Ta3N4F3 (space group P63/m) | a learned potential, which relaxed it where DFT didn't | volume, as a learned potential alone relaxes it: 17.84 Å³ per atom | formation energy, as a learned potential alone relaxes it: -1.614 eV per atom | energy above rivals, as a learned potential alone relaxes it: 269 meV per atom